DFT results

KBiSTe (P21/m); r²SCAN; ΔE relative to the R3m ordered structure (33% unlike pairs) 8.295 meV atom⁻¹